Simulation summary

With r²SCAN, we obtain for Zn2Al (I4/mmm) an elastic tensor component C11 of 125 GPa, an elastic tensor component C12 of 100 GPa, an elastic tensor component C13 of 47.9 GPa, an elastic tensor component C33 of 158 GPa, an elastic tensor component C44 of 9.9 GPa and an elastic tensor component C66 of 59.1 GPa.

Calculations on Dy2Pd2In (P4/mbm) with r²SCAN yield an elastic tensor component C11 of 134 GPa, an elastic tensor component C12 of 76.8 GPa, an elastic tensor component C13 of 75.9 GPa, an elastic tensor component C33 of 126 GPa, an elastic tensor component C44 of 45.5 GPa and an elastic tensor component C66 of 41.8 GPa.

With r²SCAN, we obtain for KAsClF3 (P-1) an elastic tensor component C45 of -1.1 GPa, an elastic tensor component C46 of -2.4 GPa and an elastic tensor component C56 of -0.5 GPa.

With r²SCAN, we obtain for BaMgAu2Zn2 (P-3m1) an elastic tensor component C11 of 115 GPa, an elastic tensor component C12 of 56.4 GPa, an elastic tensor component C13 of 34.7 GPa, an elastic tensor component C33 of 85.9 GPa, an elastic tensor component C44 of 15.2 GPa and an elastic tensor component C14 of 0.9 GPa.

With r²SCAN, we obtain for LaNiZnGa2 (Imm2) an elastic tensor component C11 of 159 GPa, an elastic tensor component C12 of 34.2 GPa, an elastic tensor component C13 of 77.1 GPa, an elastic tensor component C22 of 151 GPa, an elastic tensor component C23 of 76.4 GPa and an elastic tensor component C33 of 129 GPa.

Calculations on K6PuO6 (R-3) with r²SCAN yield an elastic tensor component C11 of 70.5 GPa, an elastic tensor component C12 of 19.9 GPa, an elastic tensor component C13 of 20.9 GPa, an elastic tensor component C33 of 20.5 GPa, an elastic tensor component C44 of 27.2 GPa and an elastic tensor component C14 of 6.9 GPa.

Calculations on Ca[B(OH)4]2·2H2O (P2/c) with r²SCAN+rVV10 yield an elastic tensor component C44 of 33.8 GPa, an elastic tensor component C55 of 13.8 GPa, an elastic tensor component C66 of 12.7 GPa, an elastic tensor component C15 of -1.7 GPa, an elastic tensor component C25 of -7.6 GPa and an elastic tensor component C35 of -3.1 GPa.

With r²SCAN, we obtain for Ba3Ga2 (Cmmm) an elastic tensor component C11 of 40.5 GPa, an elastic tensor component C12 of 9.5 GPa, an elastic tensor component C13 of 5.6 GPa, an elastic tensor component C22 of 23.0 GPa, an elastic tensor component C23 of 16.8 GPa and an elastic tensor component C33 of 32.9 GPa.